First-principles data

At the PBE0-D3(BJ)//ωB97X-D3(BJ) level, the gas-phase dissociative ionization e⁻ + CFClI → CFI + Cl⁺ + 2 e⁻ (remark: not checked against measurements) shows a minimum energy thermochemically required for the reaction at 0 K of 15.93 eV.

According to B2GP-PLYP-D3(BJ)//ωB97X-D3(BJ), O⁺ fragment ion production via e⁻ + MoO₂HCl → Mo(O)HCl + O⁺ + 2e⁻ in the gas phase (remark: not checked against measurements) has a minimum energy thermochemically required for the reaction at 0 K of 20.24 eV.